Relaxed structures from a DFT study of these cases:
- a 2-atom Sb cluster on β-Si3N4(10-10) with 4.5 NH2 and 4.5 NH per nm²
- a single Sb adatom on β-Si3N4(10-10) with 4.5 NH2 and 4.5 NH per nm²
- a 3-atom Sb cluster on β-Si3N4(10-10) with 4.5 NH2 and 4.5 NH per nm²
- a 4-atom Sb cluster on β-Si3N4(10-10) with 4.5 NH2 and 4.5 NH per nm²
- a 5-atom Sb cluster on β-Si3N4(10-10) with 4.5 NH2 and 4.5 NH per nm²
- a 6-atom Sb cluster on β-Si3N4(10-10) with 4.5 NH2 and 4.5 NH per nm²

They can include metastable forms and reference structures, such as a clean host or a free molecule. Learned potentials proposed many of the starting structures, and made any amorphous part.

A slab (H30N54Sb3Si36, net moment 1 μB), relaxed in rev-vdW-DF2 with the first 48 atoms held:
123
Lattice="11.5584 0 0 -1.5723 11.451 0 0 0 27.6" pbc="T T F"
H 10.956 0.417 2
H 8.768 2.326 2
H 6.58 4.234 2
H 4.391 6.142 2
H 2.203 8.051 2
H 0.014 9.96 2
H 4.838 0.961 3.159
H 2.649 2.87 3.159
H 0.461 4.778 3.159
H 9.831 6.686 3.159
H 7.642 8.595 3.159
H 5.454 10.504 3.159
Si 10.872 0.317 3.477
Si 8.683 2.225 3.477
Si 6.495 4.134 3.477
Si 4.306 6.042 3.477
Si 2.118 7.951 3.477
Si -0.071 9.859 3.477
N 5.232 0.477 3.956
N 9.247 0.663 3.975
N 3.044 2.386 3.956
N 7.058 2.571 3.975
N 0.855 4.294 3.956
N 4.87 4.48 3.975
N 10.225 6.203 3.956
N 2.681 6.388 3.975
N 8.037 8.111 3.956
N 0.493 8.297 3.975
N 5.848 10.02 3.956
N 9.863 10.205 3.975
N 0.355 1.511 4.179
N 9.725 3.42 4.179
N 7.536 5.328 4.179
N 5.348 7.237 4.179
N 3.159 9.145 4.179
N 0.971 11.054 4.179
Si 1.998 1.186 4.629
Si -0.19 3.095 4.629
Si 9.18 5.004 4.629
Si 6.991 6.912 4.629
Si 4.803 8.82 4.629
Si 2.614 10.729 4.629
Si 6.138 1.516 4.997
Si 3.95 3.425 4.997
Si 1.761 5.333 4.997
Si -0.427 7.242 4.997
Si 8.943 9.15 4.997
Si 6.754 11.059 4.997
N 5.064 2.505 5.949
N 7.256 0.597 5.951
N 2.878 4.418 5.957
N 0.694 6.333 5.959
N 10.064 8.236 5.957
N 7.87 10.14 5.956
N 2.107 1.273 6.367
N -0.072 3.192 6.371
N 9.299 5.102 6.371
N 7.109 7.009 6.372
N 4.909 8.904 6.368
N 2.716 10.81 6.367
Si 3.257 0.39 7.326
Si 1.068 2.293 7.334
Si 10.437 4.205 7.338
Si 8.25 6.113 7.339
Si 6.062 8.022 7.337
Si 3.878 9.934 7.327
Si 7.41 0.761 7.68
Si 5.218 2.663 7.674
Si 3.034 4.574 7.686
Si 0.85 6.488 7.69
Si 10.214 8.402 7.686
Si 8.02 10.315 7.686
N 6.863 2.348 8.134
N 9.671 9.993 8.139
N 9.056 0.454 8.159
N 4.682 4.248 8.151
N 2.501 6.165 8.157
N 0.312 8.086 8.168
N 4.169 1.465 8.296
N 1.982 3.372 8.323
N -0.195 5.281 8.318
N 9.181 7.187 8.306
N 6.981 9.102 8.304
N 4.792 11.008 8.292
N 0.192 1.286 8.455
N 9.552 3.202 8.462
N 7.372 5.108 8.474
N 5.185 7.015 8.468
N 3 8.931 8.467
N 0.807 10.843 8.468
Si 10.109 1.612 8.921
Si 7.899 3.505 8.899
Si 5.712 5.423 8.907
Si 3.532 7.342 8.913
Si 1.364 9.271 8.878
Si -0.847 11.148 8.902
H 2.212 3.008 9.248
H 0.024 4.925 9.247
H 4.199 1.262 9.301
H 9.244 6.957 9.296
H 6.842 9.045 9.312
H 4.704 10.906 9.309
N 10.045 1.331 10.636
N 7.705 3.152 10.584
N 5.392 5.239 10.607
N 3.253 7.222 10.631
N -0.957 10.825 10.612
N 1.193 9.077 10.668
H 6.875 2.641 10.886
H 5.337 4.279 10.947
H 1.511 8.113 10.893
H 0.19 9.242 10.882
H 9.147 1.636 11.025
H 3.602 6.323 10.983
H 9.649 10.998 10.954
H 10.79 1.798 11.158
H 3.74 7.958 11.155
H -0.326 11.41 11.173
H 8.024 3.796 11.305
H 5.957 5.79 11.254
Sb 4.647 11.095 12.036
Sb 4.033 1.413 12.069
Sb 2.084 10.15 12.58

A slab (H30N54Sb3Si36, net moment 1 μB), relaxed in PBEsol with the first 48 atoms held:
123
Lattice="11.5584 0 0 -1.5723 11.451 0 0 0 27.6" pbc="T T F"
H 10.956 0.417 2
H 8.768 2.326 2
H 6.58 4.234 2
H 4.391 6.142 2
H 2.203 8.051 2
H 0.014 9.96 2
H 4.838 0.961 3.159
H 2.649 2.87 3.159
H 0.461 4.778 3.159
H 9.831 6.686 3.159
H 7.642 8.595 3.159
H 5.454 10.504 3.159
Si 10.872 0.317 3.477
Si 8.683 2.225 3.477
Si 6.495 4.134 3.477
Si 4.306 6.042 3.477
Si 2.118 7.951 3.477
Si -0.071 9.859 3.477
N 5.232 0.477 3.956
N 9.247 0.663 3.975
N 3.044 2.386 3.956
N 7.058 2.571 3.975
N 0.855 4.294 3.956
N 4.87 4.48 3.975
N 10.225 6.203 3.956
N 2.681 6.388 3.975
N 8.037 8.111 3.956
N 0.493 8.297 3.975
N 5.848 10.02 3.956
N 9.863 10.205 3.975
N 0.355 1.511 4.179
N 9.725 3.42 4.179
N 7.536 5.328 4.179
N 5.348 7.237 4.179
N 3.159 9.145 4.179
N 0.971 11.054 4.179
Si 1.998 1.186 4.629
Si -0.19 3.095 4.629
Si 9.18 5.004 4.629
Si 6.991 6.912 4.629
Si 4.803 8.82 4.629
Si 2.614 10.729 4.629
Si 6.138 1.516 4.997
Si 3.95 3.425 4.997
Si 1.761 5.333 4.997
Si -0.427 7.242 4.997
Si 8.943 9.15 4.997
Si 6.754 11.059 4.997
N 7.254 0.598 5.946
N 7.869 10.141 5.95
N 5.066 2.509 5.953
N 2.886 4.429 5.959
N 0.699 6.334 5.957
N 10.061 8.239 5.951
N 2.127 1.276 6.365
N -0.06 3.182 6.368
N 9.314 5.086 6.367
N 7.129 6.996 6.363
N 4.933 8.904 6.359
N 2.741 10.819 6.357
Si 3.256 0.364 7.322
Si 1.066 2.271 7.329
Si 10.438 4.179 7.332
Si 8.257 6.089 7.328
Si 6.079 8.009 7.312
Si 3.877 9.917 7.307
Si 7.396 0.731 7.671
Si 5.206 2.637 7.683
Si 3.025 4.552 7.692
Si 0.827 6.466 7.69
Si 10.196 8.381 7.683
Si 8.02 10.286 7.677
N 9.034 0.413 8.143
N 6.847 2.308 8.148
N 4.668 4.22 8.167
N 2.477 6.137 8.195
N 0.276 8.046 8.158
N 9.657 9.968 8.152
N 4.149 1.442 8.327
N 1.973 3.349 8.336
N -0.201 5.244 8.336
N 9.172 7.155 8.321
N 6.985 9.071 8.301
N 4.779 10.982 8.293
N 0.178 1.251 8.424
N 9.551 3.155 8.437
N 7.368 5.057 8.418
N 5.184 6.976 8.398
N 2.979 8.89 8.389
N 0.8 10.784 8.405
Si 3.554 7.335 8.832
Si 10.094 1.562 8.882
Si 7.897 3.471 8.881
Si 5.723 5.399 8.879
Si 1.343 9.208 8.877
Si -0.83 11.117 8.899
H 2.377 2.859 9.138
H 0.225 4.745 9.121
H 4.447 1.02 9.214
H 9.535 6.706 9.163
H 7.177 8.736 9.246
H 4.933 10.666 9.258
N 9.979 1.21 10.576
N 7.612 3.273 10.578
N 5.486 5.319 10.602
N 3.54 7.321 10.625
N 1.3 8.906 10.589
N -0.863 10.841 10.605
H 9.068 0.905 10.923
H 7.335 2.342 10.901
H 2.587 7.627 10.946
H 5.846 4.418 10.951
H 3.847 6.386 10.965
H 0.342 8.994 10.951
H 9.816 11.194 11.006
H 6.04 6.038 11.088
H 1.885 9.571 11.124
H -0.075 11.253 11.111
H 10.409 1.854 11.24
H 8.271 3.686 11.237
Sb 5.118 8.68 11.621
Sb 4.048 11.241 11.829
Sb 3.813 9.466 13.933

A slab (H30N54Sb3Si36, net moment 1 μB), relaxed in rev-vdW-DF2 with the first 48 atoms held:
123
Lattice="11.5584 0 0 -1.5723 11.451 0 0 0 27.6" pbc="T T F"
H 10.956 0.417 2
H 8.768 2.326 2
H 6.58 4.234 2
H 4.391 6.142 2
H 2.203 8.051 2
H 0.014 9.96 2
H 4.838 0.961 3.159
H 2.649 2.87 3.159
H 0.461 4.778 3.159
H 9.831 6.686 3.159
H 7.642 8.595 3.159
H 5.454 10.504 3.159
Si 10.872 0.317 3.477
Si 8.683 2.225 3.477
Si 6.495 4.134 3.477
Si 4.306 6.042 3.477
Si 2.118 7.951 3.477
Si -0.071 9.859 3.477
N 5.232 0.477 3.956
N 9.247 0.663 3.975
N 3.044 2.386 3.956
N 7.058 2.571 3.975
N 0.855 4.294 3.956
N 4.87 4.48 3.975
N 10.225 6.203 3.956
N 2.681 6.388 3.975
N 8.037 8.111 3.956
N 0.493 8.297 3.975
N 5.848 10.02 3.956
N 9.863 10.205 3.975
N 0.355 1.511 4.179
N 9.725 3.42 4.179
N 7.536 5.328 4.179
N 5.348 7.237 4.179
N 3.159 9.145 4.179
N 0.971 11.054 4.179
Si 1.998 1.186 4.629
Si -0.19 3.095 4.629
Si 9.18 5.004 4.629
Si 6.991 6.912 4.629
Si 4.803 8.82 4.629
Si 2.614 10.729 4.629
Si 6.138 1.516 4.997
Si 3.95 3.425 4.997
Si 1.761 5.333 4.997
Si -0.427 7.242 4.997
Si 8.943 9.15 4.997
Si 6.754 11.059 4.997
N 7.252 0.597 5.947
N 5.063 2.507 5.955
N 2.882 4.427 5.964
N 0.696 6.331 5.962
N 10.057 8.235 5.956
N 7.869 10.14 5.953
N 2.113 1.276 6.37
N -0.073 3.182 6.372
N 9.301 5.088 6.372
N 7.116 6.996 6.368
N 4.921 8.905 6.364
N 2.729 10.821 6.362
Si 3.249 0.372 7.332
Si 1.058 2.278 7.339
Si 10.43 4.185 7.341
Si 8.249 6.096 7.338
Si 6.072 8.017 7.322
Si 3.871 9.926 7.316
Si 7.399 0.745 7.672
Si 5.209 2.648 7.686
Si 3.027 4.564 7.699
Si 0.831 6.478 7.697
Si 10.198 8.395 7.688
Si 8.022 10.3 7.682
N 9.04 0.431 8.14
N 6.856 2.326 8.144
N 4.674 4.235 8.165
N 2.483 6.154 8.207
N 0.282 8.063 8.155
N 9.662 9.986 8.158
N 4.153 1.452 8.324
N 1.971 3.361 8.329
N -0.209 5.263 8.328
N 9.16 7.179 8.318
N 6.979 9.09 8.304
N 4.78 10.995 8.293
N 5.184 6.996 8.431
N 2.978 8.912 8.42
N 0.798 10.807 8.437
N 0.175 1.273 8.459
N 9.549 3.178 8.468
N 7.368 5.082 8.458
Si 10.085 1.58 8.905
Si 7.89 3.488 8.906
Si 5.716 5.412 8.902
Si 3.552 7.354 8.862
Si 1.336 9.224 8.895
Si -0.836 11.137 8.927
H 2.256 2.958 9.222
H 0.081 4.857 9.218
H 9.387 6.828 9.248
H 4.378 1.085 9.252
H 7.114 8.805 9.273
H 4.897 10.715 9.27
N 9.929 1.22 10.597
N 7.567 3.269 10.593
N 5.429 5.303 10.62
N 1.25 8.905 10.605
N -0.89 10.854 10.634
N 3.536 7.36 10.661
H 9.015 0.906 10.922
H 7.301 2.338 10.917
H 0.284 8.938 10.945
H 5.674 4.368 10.961
H 3.825 6.432 11.015
H 2.591 7.653 10.987
H 9.79 11.186 11.044
H 6.009 5.955 11.161
H 1.789 9.576 11.173
H -0.105 11.242 11.162
H 10.334 1.864 11.276
H 8.153 3.728 11.29
Sb 5.121 8.753 11.682
Sb 3.992 11.312 11.885
Sb 3.758 9.5 13.996

A slab (H30N54Sb4Si36), relaxed in r2SCAN+rVV10 with the first 48 atoms held:
124
Lattice="11.5584 0 0 -1.5723 11.451 0 0 0 27.6" pbc="T T F"
H 10.956 0.417 2
H 8.768 2.326 2
H 6.58 4.234 2
H 4.391 6.142 2
H 2.203 8.051 2
H 0.014 9.96 2
H 4.838 0.961 3.159
H 2.649 2.87 3.159
H 0.461 4.778 3.159
H 9.831 6.686 3.159
H 7.642 8.595 3.159
H 5.454 10.504 3.159
Si 10.872 0.317 3.477
Si 8.683 2.225 3.477
Si 6.495 4.134 3.477
Si 4.306 6.042 3.477
Si 2.118 7.951 3.477
Si -0.071 9.859 3.477
N 5.232 0.477 3.956
N 9.247 0.663 3.975
N 3.044 2.386 3.956
N 7.058 2.571 3.975
N 0.855 4.294 3.956
N 4.87 4.48 3.975
N 10.225 6.203 3.956
N 2.681 6.388 3.975
N 8.037 8.111 3.956
N 0.493 8.297 3.975
N 5.848 10.02 3.956
N 9.863 10.205 3.975
N 0.355 1.511 4.179
N 9.725 3.42 4.179
N 7.536 5.328 4.179
N 5.348 7.237 4.179
N 3.159 9.145 4.179
N 0.971 11.054 4.179
Si 1.998 1.186 4.629
Si -0.19 3.095 4.629
Si 9.18 5.004 4.629
Si 6.991 6.912 4.629
Si 4.803 8.82 4.629
Si 2.614 10.729 4.629
Si 6.138 1.516 4.997
Si 3.95 3.425 4.997
Si 1.761 5.333 4.997
Si -0.427 7.242 4.997
Si 8.943 9.15 4.997
Si 6.754 11.059 4.997
N 7.26 0.601 5.949
N 5.065 2.504 5.947
N 2.878 4.418 5.947
N 0.692 6.327 5.945
N 10.057 8.232 5.942
N 7.872 10.148 5.947
N 2.102 1.268 6.357
N -0.088 3.17 6.357
N 9.289 5.088 6.356
N 7.114 7.005 6.358
N 4.923 8.918 6.359
N 2.728 10.829 6.358
Si 3.245 0.375 7.317
Si 1.067 2.287 7.309
Si 10.433 4.195 7.304
Si 8.238 6.093 7.314
Si 6.053 8.006 7.312
Si 3.86 9.919 7.312
Si 7.391 0.749 7.673
Si 5.196 2.656 7.671
Si 3.012 4.57 7.675
Si 0.833 6.466 7.669
Si 10.191 8.364 7.662
Si 8.008 10.285 7.668
N 6.843 2.331 8.134
N 4.653 4.239 8.136
N 0.27 8.044 8.136
N 9.652 9.95 8.124
N 9.046 0.426 8.156
N 2.473 6.158 8.154
N 4.159 1.447 8.283
N 1.966 3.365 8.271
N -0.216 5.265 8.27
N 9.147 7.166 8.301
N 6.972 9.078 8.288
N 4.789 10.986 8.277
N 0.181 1.26 8.413
N 9.542 3.179 8.406
N 7.354 5.071 8.404
N 5.169 6.977 8.39
N 2.959 8.902 8.392
N 0.782 10.806 8.418
Si 10.109 1.616 8.819
Si 1.319 9.214 8.85
Si -0.867 11.121 8.847
Si 7.896 3.491 8.856
Si 5.715 5.394 8.86
Si 3.54 7.327 8.864
H 9.428 6.767 9.188
H 7.181 8.734 9.214
H 3.973 1.437 9.277
H 1.908 3.243 9.279
H -0.141 5.033 9.257
H 4.764 10.827 9.273
N 1.155 8.925 10.542
N -1.18 10.931 10.548
N 9.994 1.477 10.604
N 7.82 3.192 10.564
N 5.63 5.104 10.559
N 3.519 7.146 10.584
H -1.223 9.968 10.848
H 10.295 0.528 10.852
H 9.017 1.674 10.864
H 6.872 3.32 10.91
H 0.407 8.336 10.875
H 4.708 5.256 10.952
H 4.346 7.499 11.047
H 2.702 7.59 10.993
H 8.412 3.819 11.104
H 6.31 5.592 11.13
H 1.429 9.606 11.234
H -0.548 11.425 11.171
Sb 2.306 2.509 11.887
Sb -0.729 5.39 11.932
Sb 11.108 2.641 12.272
Sb 1.882 5.084 12.694

A slab (H30N54Sb4Si36), relaxed in r2SCAN+rVV10 with the first 48 atoms held:
124
Lattice="11.5584 0 0 -1.5723 11.451 0 0 0 27.6" pbc="T T F"
H 10.956 0.417 2
H 8.768 2.326 2
H 6.58 4.234 2
H 4.391 6.142 2
H 2.203 8.051 2
H 0.014 9.96 2
H 4.838 0.961 3.159
H 2.649 2.87 3.159
H 0.461 4.778 3.159
H 9.831 6.686 3.159
H 7.642 8.595 3.159
H 5.454 10.504 3.159
Si 10.872 0.317 3.477
Si 8.683 2.225 3.477
Si 6.495 4.134 3.477
Si 4.306 6.042 3.477
Si 2.118 7.951 3.477
Si -0.071 9.859 3.477
N 5.232 0.477 3.956
N 9.247 0.663 3.975
N 3.044 2.386 3.956
N 7.058 2.571 3.975
N 0.855 4.294 3.956
N 4.87 4.48 3.975
N 10.225 6.203 3.956
N 2.681 6.388 3.975
N 8.037 8.111 3.956
N 0.493 8.297 3.975
N 5.848 10.02 3.956
N 9.863 10.205 3.975
N 0.355 1.511 4.179
N 9.725 3.42 4.179
N 7.536 5.328 4.179
N 5.348 7.237 4.179
N 3.159 9.145 4.179
N 0.971 11.054 4.179
Si 1.998 1.186 4.629
Si -0.19 3.095 4.629
Si 9.18 5.004 4.629
Si 6.991 6.912 4.629
Si 4.803 8.82 4.629
Si 2.614 10.729 4.629
Si 6.138 1.516 4.997
Si 3.95 3.425 4.997
Si 1.761 5.333 4.997
Si -0.427 7.242 4.997
Si 8.943 9.15 4.997
Si 6.754 11.059 4.997
N 7.25 0.599 5.945
N 5.061 2.508 5.945
N 2.873 4.417 5.947
N 0.688 6.33 5.946
N 10.057 8.234 5.948
N 7.867 10.142 5.947
N 2.126 1.269 6.357
N -0.065 3.174 6.358
N 9.305 5.084 6.358
N 7.113 6.987 6.357
N 4.93 8.9 6.357
N 2.742 10.81 6.357
Si 3.242 0.346 7.307
Si 1.051 2.251 7.309
Si 10.419 4.159 7.309
Si 8.229 6.064 7.308
Si 6.044 7.975 7.31
Si 3.859 9.887 7.308
Si 7.369 0.725 7.672
Si 5.182 2.634 7.672
Si 2.994 4.541 7.673
Si 0.804 6.449 7.673
Si 10.174 8.357 7.675
Si 7.984 10.265 7.674
N 9.002 0.39 8.148
N 6.814 2.3 8.144
N 4.626 4.208 8.15
N 2.435 6.114 8.153
N 0.248 8.022 8.163
N 9.617 9.93 8.156
N 4.14 1.421 8.306
N 1.951 3.328 8.308
N -0.227 5.226 8.307
N 9.131 7.144 8.293
N 6.941 9.053 8.307
N 4.755 10.963 8.307
N 0.158 1.211 8.369
N 9.528 3.117 8.37
N 7.342 5.028 8.376
N 5.152 6.935 8.373
N 2.965 8.841 8.363
N 0.772 10.754 8.361
Si 10.086 1.543 8.849
Si 3.522 7.268 8.845
Si 1.339 9.185 8.842
Si -0.856 11.088 8.844
Si 7.899 3.45 8.851
Si 5.712 5.36 8.853
H 4.5 0.979 9.142
H 2.313 2.884 9.142
H 0.201 4.726 9.078
H 5.119 10.519 9.14
H 9.399 6.756 9.189
H 7.289 8.619 9.152
N 10.044 1.275 10.556
N 7.85 3.172 10.554
N 5.67 5.101 10.56
N 3.476 7.014 10.556
N 1.312 8.971 10.561
N -0.894 10.834 10.557
H 9.138 1.515 10.949
H 9.747 11.045 10.94
H 6.943 3.394 10.953
H 4.773 5.35 10.966
H 2.573 7.238 10.961
H 0.441 9.311 10.961
H 2.084 9.412 11.046
H 10.752 1.79 11.067
H 8.559 3.67 11.082
H 6.404 5.575 11.073
H 4.189 7.514 11.074
H -0.215 11.392 11.064
Sb -0.564 6.343 11.644
Sb 10.943 4.057 13.323
Sb 8.767 5.841 13.341
Sb -0.322 6.634 14.441

A slab (H30N54Sb4Si36), relaxed in r2SCAN+rVV10 with the first 48 atoms held:
124
Lattice="11.5584 0 0 -1.5723 11.451 0 0 0 27.6" pbc="T T F"
H 10.956 0.417 2
H 8.768 2.326 2
H 6.58 4.234 2
H 4.391 6.142 2
H 2.203 8.051 2
H 0.014 9.96 2
H 4.838 0.961 3.159
H 2.649 2.87 3.159
H 0.461 4.778 3.159
H 9.831 6.686 3.159
H 7.642 8.595 3.159
H 5.454 10.504 3.159
Si 10.872 0.317 3.477
Si 8.683 2.225 3.477
Si 6.495 4.134 3.477
Si 4.306 6.042 3.477
Si 2.118 7.951 3.477
Si -0.071 9.859 3.477
N 5.232 0.477 3.956
N 9.247 0.663 3.975
N 3.044 2.386 3.956
N 7.058 2.571 3.975
N 0.855 4.294 3.956
N 4.87 4.48 3.975
N 10.225 6.203 3.956
N 2.681 6.388 3.975
N 8.037 8.111 3.956
N 0.493 8.297 3.975
N 5.848 10.02 3.956
N 9.863 10.205 3.975
N 0.355 1.511 4.179
N 9.725 3.42 4.179
N 7.536 5.328 4.179
N 5.348 7.237 4.179
N 3.159 9.145 4.179
N 0.971 11.054 4.179
Si 1.998 1.186 4.629
Si -0.19 3.095 4.629
Si 9.18 5.004 4.629
Si 6.991 6.912 4.629
Si 4.803 8.82 4.629
Si 2.614 10.729 4.629
Si 6.138 1.516 4.997
Si 3.95 3.425 4.997
Si 1.761 5.333 4.997
Si -0.427 7.242 4.997
Si 8.943 9.15 4.997
Si 6.754 11.059 4.997
N 7.257 0.601 5.944
N 5.063 2.506 5.942
N 2.879 4.423 5.946
N 0.694 6.328 5.949
N 10.057 8.228 5.946
N 7.87 10.142 5.945
N 2.123 1.279 6.359
N -0.067 3.191 6.359
N 9.298 5.103 6.359
N 7.098 6.993 6.357
N 4.907 8.895 6.356
N 2.725 10.813 6.356
Si 3.244 0.364 7.313
Si 1.06 2.277 7.312
Si 10.426 4.19 7.312
Si 8.238 6.098 7.315
Si 6.06 8.01 7.309
Si 3.867 9.917 7.303
Si 7.398 0.738 7.668
Si 5.197 2.635 7.662
Si 3.012 4.556 7.669
Si 0.824 6.471 7.674
Si 10.187 8.378 7.67
Si 8.002 10.292 7.673
N 6.833 2.314 8.139
N 4.654 4.219 8.124
N 0.276 8.053 8.135
N 9.643 9.96 8.132
N 9.037 0.428 8.151
N 2.477 6.148 8.159
N 4.15 1.438 8.306
N 1.976 3.348 8.297
N -0.202 5.253 8.28
N 9.151 7.17 8.28
N 6.955 9.09 8.271
N 4.773 10.99 8.268
N 0.173 1.244 8.385
N 9.522 3.169 8.384
N 7.345 5.076 8.413
N 5.172 6.98 8.409
N 2.974 8.9 8.401
N 0.785 10.793 8.4
Si 7.885 3.487 8.846
Si 5.696 5.39 8.844
Si 3.543 7.339 8.819
Si 10.105 1.597 8.861
Si 1.33 9.214 8.854
Si -0.854 11.114 8.854
H 4.469 1.013 9.168
H 2.275 2.937 9.17
H -0.106 4.996 9.251
H 9.032 7.101 9.281
H 6.93 8.941 9.277
H 4.865 10.746 9.251
N 7.735 3.21 10.545
N 5.383 5.198 10.544
N 10.073 1.43 10.585
N 3.432 7.209 10.605
N 1.262 8.924 10.564
N -0.945 10.821 10.552
H 5.327 4.235 10.845
H 6.983 2.629 10.883
H 3.724 6.257 10.859
H 2.458 7.417 10.867
H 0.317 9.055 10.915
H 9.682 10.916 10.94
H 10.924 1.724 11.048
H 9.286 1.938 10.982
H 1.859 9.554 11.095
H -0.293 11.33 11.137
H 7.976 3.926 11.215
H 6.01 5.692 11.172
Sb 7.322 8.219 11.864
Sb 4.319 11.127 11.909
Sb 4.566 8.373 12.262
Sb 6.939 10.813 12.637

A slab (H30N54Sb4Si36), relaxed in r2SCAN+rVV10 with the first 48 atoms held:
124
Lattice="11.5584 0 0 -1.5723 11.451 0 0 0 27.6" pbc="T T F"
H 10.956 0.417 2
H 8.768 2.326 2
H 6.58 4.234 2
H 4.391 6.142 2
H 2.203 8.051 2
H 0.014 9.96 2
H 4.838 0.961 3.159
H 2.649 2.87 3.159
H 0.461 4.778 3.159
H 9.831 6.686 3.159
H 7.642 8.595 3.159
H 5.454 10.504 3.159
Si 10.872 0.317 3.477
Si 8.683 2.225 3.477
Si 6.495 4.134 3.477
Si 4.306 6.042 3.477
Si 2.118 7.951 3.477
Si -0.071 9.859 3.477
N 5.232 0.477 3.956
N 9.247 0.663 3.975
N 3.044 2.386 3.956
N 7.058 2.571 3.975
N 0.855 4.294 3.956
N 4.87 4.48 3.975
N 10.225 6.203 3.956
N 2.681 6.388 3.975
N 8.037 8.111 3.956
N 0.493 8.297 3.975
N 5.848 10.02 3.956
N 9.863 10.205 3.975
N 0.355 1.511 4.179
N 9.725 3.42 4.179
N 7.536 5.328 4.179
N 5.348 7.237 4.179
N 3.159 9.145 4.179
N 0.971 11.054 4.179
Si 1.998 1.186 4.629
Si -0.19 3.095 4.629
Si 9.18 5.004 4.629
Si 6.991 6.912 4.629
Si 4.803 8.82 4.629
Si 2.614 10.729 4.629
Si 6.138 1.516 4.997
Si 3.95 3.425 4.997
Si 1.761 5.333 4.997
Si -0.427 7.242 4.997
Si 8.943 9.15 4.997
Si 6.754 11.059 4.997
N 2.876 4.409 5.942
N 0.69 6.327 5.946
N 10.065 8.233 5.946
N 7.867 10.137 5.943
N 7.257 0.603 5.951
N 5.073 2.508 5.95
N 2.106 1.297 6.356
N -0.09 3.186 6.357
N 9.276 5.09 6.356
N 7.092 7.003 6.357
N 4.921 8.922 6.356
N 2.724 10.831 6.356
Si 3.237 0.384 7.308
Si 1.05 2.288 7.315
Si 10.432 4.207 7.305
Si 8.241 6.118 7.305
Si 6.044 8.013 7.315
Si 3.86 9.921 7.308
Si 7.394 0.745 7.674
Si 5.201 2.656 7.674
Si 3.005 4.559 7.662
Si 0.823 6.488 7.672
Si 10.214 8.38 7.672
Si 8.006 10.279 7.663
N 9.041 0.417 8.129
N 4.653 4.242 8.127
N 2.463 6.138 8.12
N 9.646 9.956 8.122
N 6.856 2.34 8.163
N 0.298 8.073 8.176
N 4.167 1.446 8.278
N 1.971 3.353 8.285
N -0.216 5.276 8.268
N 9.167 7.174 8.267
N 6.963 9.08 8.284
N 4.775 10.996 8.277
N 0.158 1.276 8.418
N 9.542 3.188 8.409
N 7.343 5.105 8.409
N 5.154 6.999 8.418
N 2.973 8.883 8.373
N 0.75 10.823 8.377
Si 7.913 3.541 8.813
Si 3.502 7.307 8.839
Si -0.886 11.135 8.841
Si 10.069 1.598 8.852
Si 5.694 5.412 8.85
Si 1.359 9.278 8.882
H 4.032 1.371 9.275
H 1.702 3.416 9.258
H -0.369 5.232 9.271
H 9.138 7.023 9.271
H 7.046 8.838 9.262
H 4.704 10.865 9.275
N 3.309 6.992 10.521
N -1.171 10.911 10.526
N 9.77 1.467 10.561
N 7.797 3.407 10.605
N 5.6 5.091 10.558
N 1.433 9.364 10.59
H 9.963 0.527 10.89
H 8.112 2.458 10.855
H 6.813 3.591 10.851
H 4.64 5.137 10.879
H 2.457 6.565 10.857
H 10.101 10.006 10.872
H 10.356 2.088 11.115
H 6.119 5.764 11.117
H 1.886 8.629 11.104
H 0.661 9.767 11.093
H 0.826 0.03 11.242
H 3.804 7.489 11.245
Sb 0.048 4.613 11.931
Sb 8.445 7.351 11.926
Sb 8.835 4.608 12.253
Sb -0.514 7.161 12.751
